* Cd<sub>3</sub>HgSSeTe<sub>2</sub> (Cm): TPSS conduction-band effective mass 0.04 m_e
* LiLa<sub>2</sub>AuO<sub>2</sub>Se<sub>2</sub> (P-4m2), (001) in-plane biaxial strain of +1.6%: DFT (PBEsol) (remark: doubtful) average ε<sub>∞</sub> 7.951, long-wavelength refractive index n<sub>∞</sub> averaged over polarisation directions 2.820